YPdSb (yttrium palladium antimonide) [P63mc], (10-12) face / RPBE / H adsorption energy (RPBE) -0.85 eV
Ca2MgSc2HfO8(010) surface [P21/c] / r2SCAN meta-GGA / surface energy per unit area 1.3 J/m²
GaAl6Sb7 (gallium aluminum antimonide) [P63] / HSE06 with spin-orbit coupling / Eg,dir − Eg (HSE06+SOC) 0.00 eV / SOC-induced band gap narrowing (HSE06) 0.24 eV
Sr3W2O9 [C2/c] / r2SCAN meta-GGA / volume 13 Å^3/atom